Computed values

## orthorhombic PdS2 (Pbca), sheet, 1 layer
optB88-vdW results
ionization energy: 5.76 eV

## MgZnO2 (R-3m), Li substituting for Mg, 1 in 7
PBEsol results
lattice constant a: 2.998 Å
lattice constant c: 14.59 Å
mean distance from the doped site to its 6 nearest neighbours: 2.157 Å
change in volume per atom: -0.780 %

## Cu1 Mg1 Sb2 Sr1 (P3m1), (11$\bar{2}$0) face, d$_{slab}$ = 4.4 Å
PBEsol results
work function: 4.03 eV

## S6 Sn2 V1 (C2/m), ultrathin sheet, 2 layers thick
PBE+D3(BJ) results
net moment: 0.11 μB/atom

## CuAu-ordered Ga$_{2}$AsP
PET-MAD-S 1.6 (machine-learned potential) results
bulk modulus: 69 GPa

## C2 Ta1 V1 (R$\bar{3}$m), (11$\bar{2}$0) face, d$_{slab}$ = 9.2 Å
PBE results
theoretical band gap: 0.00 eV

## NaLaO$_{2}$ (sodium lanthanum oxide) (R$\bar{3}$m), (11$\bar{2}$0) face, d$_{slab}$ = 7.2 Å
HSE06@PBE results
electron affinity: 1.09 eV

## 4H-elemental silver (P6$_{3}$/mmc), (0001) face, d$_{slab}$ = 11.8 Å
PBE results
density of states within about 0.2 eV of the Fermi level: 0.284 states/eV per atom

## Cd2 Mg1 Se1 Te2 (P3m1)
PBE results
hole mass (harmonic mean over directions): 0.252 m_e

## Ge2 Ni1 Pd1, film with its surfaces parallel to the (100) planes, thickness: approx. 9 Å, indexing: ordered cell, substitution: Ir for outermost Ni
r²SCAN results
density of states within about 0.2 eV of the Fermi level: 0.460 states/eV per atom

## NiAl2 (C2/m)
PBEsol results
shortest distance between two atoms: 2.465 Å

## CsFeS2 (Imm2)
vdW-DF-C09 results
largest spin moment on one atom: 2.941 μB